Within r2SCAN meta-GGA, SrMoF6 (Fm-3m) is found to have a magnetization M of 0.25 μB per atom.
Within HSE06 hybrid DFT, the chromium nitride CrN (I4/mmm) (-2% (110) biaxial strain) is found to have a magnetization M of 0.00 μB per atom.